Computed values

According to DD-PBE0 on HSE06 geometries, a W interstitial (W_i) in zinc-blende gallium(III) arsenide (F-43m, cubic) (charge +1, spin 1/2, about C3v symmetry, nucleus: As with 4 Ga at 2.46 to 2.50 Å and 1 W at 2.89 Å, 2.89 Å from the atom with the most spin, mean of 3 alike) has a quadrupole coupling constant e²qQ/h of ⁷⁵As of 68.7 MHz and a net unpaired spin inside the atomic Voronoi polyhedron of 0.001 electrons.